Simulation summary

Within DFT (r2SCAN), Ni₂AlSiGe₂ (P1) is found to have a density of states within about 0.4 eV of the Fermi level of 0.225 states/eV per atom and an energy of mixing from Ni2AlGe3 and Ni2AlSi3 in the C2221 structure of 10.06 meV/atom.
Within DFT (PBEsol), a (110)-oriented film of Fe₄PtNi (with a thickness of about 8 Å, orientation given in the ordered crystal's own axes) is found to have a lattice constant a of 4.298 Å, a lattice constant b of 8.041 Å, a mean distance to the nearest neighbour of 2.460 Å and a height between the outermost atoms of 6.336 Å.